Calculated properties

DFT-HSE06 run on Cs3UF6 (C2/m) finished: theoretical band gap Eg = 1.28 eV
DFT-HSE06 run on OsOF3 (No. 63) finished: theoretical band gap Eg = 2.31 eV
DFT-HSE06 run on Rb4AuI2Cl (P2/m) finished: theoretical band gap Eg = 3.96 eV
DFT-HSE06 run on Na3MnBr6 (No. 15) finished: theoretical band gap Eg = 0.83 eV